Calculations on BaFeHO$_{5}$P (P2$_{1}$2$_{1}$2$_{1}$) with DFT-HSE06 yield a calculated energy band gap of 4.15 eV.
Calculations on CuMg5O6 (C2/m) with DFT-HSE06 yield a calculated energy band gap of 3.63 eV.
Calculations on Hg$_{2}$S$_{3}$Zn (Cmc2$_{1}$) with DFT-HSE06 yield a calculated energy band gap of 1.26 eV.
Calculations on Al$_{2}$Fe (Fddd) with DFT-r2SCAN yield a calculated energy band gap of 0.41 eV.
Calculations on AmK$_{2}$O$_{12}$P$_{4}$ (I-4) with DFT-HSE06 yield a calculated energy band gap of 2.03 eV.
With DFT-HSE06, we obtain for Sr2SnS3F2 (Pnma) a calculated energy band gap of 3.21 eV. In the lab, Sr2SnS3F2 (orthorhombic) shows a band gap of 3.06 eV.
Calculations on TlPbAlF6 (Imma) with DFT-HSE06 yield a calculated energy band gap of 5.60 eV.
Calculations on MnMoSe4 (P-6m2) with DFT-HSE06 yield a calculated energy band gap of 0.64 eV.